Calculated properties

SrYPt$_2$Ga$_2$ (No. 164)
functional: r2SCAN meta-GGA
Bader partial charge averaged over Sr sites: 1.42 e
Bader partial charge averaged over Y sites: 1.78 e
Bader partial charge averaged over Pt sites: -1.64 e
Bader partial charge averaged over Ga sites: 0.04 e

CoRhIr$_2$ (No. 139)
functional: r2SCAN meta-GGA
colour parameter L*: 89
a*: 0.00
CIELAB yellow-blue coordinate b*: 0.00
CIELAB chroma C*: 1

Y$_9$C$_4$OI$_8$ (No. 59)
functional: r²SCAN+rVV10
reflectivity for light of wavelength 450 nm: 22 %
reflectivity for light of wavelength 550 nm: 23 %
reflectivity for light of wavelength 633 nm: 21 %
reflectivity for light of wavelength 650 nm: 21 %

CaBiMgO$_4$ (No. 74)
functional: r2SCAN meta-GGA
Bi quadrupolar coupling magnitude: 270 MHz
highest ν$_{NQR}$(Bi): 43.3 MHz
electric field gradient (EFG) V$_{zz}$ at magnesium nuclei: -0.72 ×10²¹ V/m²
quadrupole asymmetry parameter for magnesium: 0.22
Mg quadrupolar coupling magnitude: 3.47 MHz
highest ν$_{NQR}$(Mg): 1.03 MHz